Simulation summary

At the DFT-HSE06 level, a defect pair of F incorporated on the O sublattice and N incorporated on the O sublattice in zircon-type ZrSiO4 (charge +1, spin 1/2, about Cs symmetry, nucleus: F with 1 Si at 1.66 Å and 2 Zr at 2.34 to 2.61 Å, part of the defect, 2.61 Å from the atom with the most spin) (remark: in a test radical the isotropic part was over 25% off the all-electron value) shows an isotropic ¹⁹F hyperfine coupling a of -12.1 MHz and an axial ¹⁹F hyperfine coupling b (A∥ = a + 2b) of 2.29 MHz.